Simulation summary

[GGA-PBEsol] Zn2Cd3SeTe4 (P1): average electron effective mass = 0.06 mₑ
[GGA-PBEsol] LiFeSn2O6 (#146) (remark: doubtful): average electron effective mass = 3.06 mₑ
[r²SCAN] ordered YAgSe0.75S0.25Te (#6): average electron effective mass = 0.60 mₑ
[r2SCAN+D3(BJ)-ATM] lithium hafnium chloride (#148) (remark: doubtful): average electron effective mass = 2.94 mₑ
[r2SCAN+D3(BJ)] ordered Hf0.8Zr0.2S0.2Se1.8 (#8) (remark: doubtful): average electron effective mass = 0.53 mₑ
[r²SCAN] CsTlK2S2 (Pmn21): average electron effective mass = 0.72 mₑ
[LDA] NbIrPb (F-43m): average electron effective mass = 0.22 mₑ
[r²SCAN] BiSbSe3, nanosheet: average electron effective mass = 0.13 mₑ